Calculated properties

PBEsol ΔSCF on HSE06 geometries gives a Hf atom (bonded to 5 O at 1.96 to 2.28 Å and 2 H at 2.00 to 2.33 Å; bonded to the added H; 1.5 Å into the amorphous HfO2 from the interface) at an O vacancy with added 2 H (charge 0; 0.6 Å into the amorphous HfO2 from the interface) in a stack of amorphous SiO<sub>2</sub> capped with amorphous HfO<sub>2</sub> (remark: atoms' shifts narrowly missed their lab check; one small model of the interface; includes a wider rearrangement of the stack; the frozen core made Hf's shifts 21% too large in test molecules) a Hf 4f CLS vs. the same atom with the defect absent of 0.12 eV, an initial-state part of the defect-induced Hf 4f BE shift (same atom, with vs. without the defect) of 0.28 eV and a ΔE<sub>B</sub>^final(Hf 4f), screening term only, vs. the same atom without the defect of -0.16 eV.